Computed values

PBE gives Cd substituting for In (next to 6 In and 6 Ti) in ZrTiInN (P-6m2) (1 in 8) an energy of substitution of 0.20 eV.
r²SCAN gives a substitutional silicon impurity at the antimony site in trigonal AlIn2As2Sb (No. 156) (-1.6% biaxial strain in the (0001) plane (indexed on the ordered cell), 1 in 4) (remark: doubtful: it includes the strain energy of another functional's geometry) an energy of substitution of 0.60 eV.
PET-OMAD-S (machine-learned potential) gives Cd substituting for In in InLiO (P4/mmm) (under -1.5% of biaxial strain in the (001) plane (on the ordered crystal's own axes), 1 in 8) an energy of substitution of 0.36 eV.
PBEsol predicts that a substitutional antimony impurity at the germanium site in trigonal Sn2CGe (No. 156) (substitution level 1/9) (remark: doubtful: it includes the strain energy of another functional's geometry) has an energy of substitution of 0.66 eV.
PBEsol predicts that Bi substituting for Ge in GeSi2N4 (Imma) (1 in 4) has an energy of substitution of 6.14 eV.
rSCAN predicts that a substitutional germanium impurity at the boron site in orthorhombic Al2GaBP4 (No. 25) (substitution level 1/4) (remark: doubtful: it includes the strain energy of another functional's geometry) has an energy of substitution of -0.28 eV.
PBEsol gives a substitutional aluminum impurity at the silicon site (site 4 of 6) in triclinic Sn2Ge3Si3 (No. 1) (substitution level 1/12) an energy of substitution of 0.07 eV.
MACE-MPA-0 (machine-learned potential) gives C substituting for P (site 2 of 5) in Ga4Al4P5As3 (Cm) (1 in 10) an energy of substitution of 2.34 eV.
r2SCAN+rVV10 predicts that a substitutional germanium impurity at the aluminum site in rhombohedral Al3GaMg2O8 (No. 166) (substitution level 1/6) has an energy of substitution of 6.48 eV.
MACE-MPA-0 (machine-learned potential) gives a substitutional indium impurity at the chromium site in trigonal CrMo2WN4 (No. 164) (substitution level 1/4) an energy of substitution of 2.86 eV.
PBE predicts that C substituting for N in ScAlN2 (R-3m) (1 in 14) has an energy of substitution of 3.84 eV.
PBE predicts that a substitutional vanadium impurity at the niobium site in hexagonal NbTaSe2Te2 (No. 187) (substitution level 1/4) (remark: doubtful: it includes the strain energy of another functional's geometry) has an energy of substitution of 0.59 eV.